Computed values

According to r2SCAN+U, Y₂CoTiO₆ [P2₁/c, no. 14] has a rms displacement along one axis at 0 K (Y) of 0.037 Å, a rms displacement along one axis at 0 K (Co) of 0.039 Å, a rms displacement along one axis at 0 K (Ti) of 0.038 Å and a rms displacement along one axis at 0 K (O) of 0.055 Å. According to r2SCAN meta-GGA, cupric metaphosphate [C2/c, no. 15] has a rms displacement along one axis at 0 K (Cu) of 0.043 Å, a rms displacement along one axis at 0 K (P) of 0.041 Å and a rms displacement along one axis at 0 K (O) of 0.062 Å. According to r2SCAN meta-GGA, MgPt₃(SO₄)₆ [R3, no. 146] has a rms displacement along one axis at 0 K (Mg) of 0.054 Å, a rms displacement along one axis at 0 K (Pt) of 0.030 Å, a rms displacement along one axis at 0 K (S) of 0.041 Å and a rms displacement along one axis at 0 K (O) of 0.062 Å. At the r2SCAN+U level, BaBi₃Fe₃TiO₁₂ [R3, no. 146] shows a rms displacement along one axis at 0 K (Ba) of 0.034 Å, a rms displacement along one axis at 0 K (Bi) of 0.033 Å, a rms displacement along one axis at 0 K (Fe) of 0.039 Å, a rms displacement along one axis at 0 K (Ti) of 0.038 Å and a rms displacement along one axis at 0 K (O) of 0.058 Å. According to r2SCAN+rVV10, Ca₂CdAs₂ [Cmc2₁, no. 36] has a rms displacement along one axis at 0 K (Ca) of 0.055 Å, a rms displacement along one axis at 0 K (Cd) of 0.042 Å and a rms displacement along one axis at 0 K (As) of 0.044 Å. According to r2SCAN meta-GGA, dysprosium oxysulfide [P3̄m1, no. 164] has a rms displacement along one axis at 0 K (Dy) of 0.029 Å, a rms displacement along one axis at 0 K (O) of 0.053 Å and a rms displacement along one axis at 0 K (S) of 0.048 Å. At the r2SCAN+U level, MnIn(BO₃)₂ [P1̄, no. 2] shows a rms displacement along one axis at 0 K (Mn) of 0.037 Å, a rms displacement along one axis at 0 K (In) of 0.033 Å, a rms displacement along one axis at 0 K (B) of 0.051 Å and a rms displacement along one axis at 0 K (O) of 0.054 Å. According to r2SCAN meta-GGA, neodymium oxyselenide [P3̄m1, no. 164] has a rms displacement along one axis at 0 K (Nd) of 0.031 Å, a rms displacement along one axis at 0 K (O) of 0.056 Å and a rms displacement along one axis at 0 K (Se) of 0.040 Å.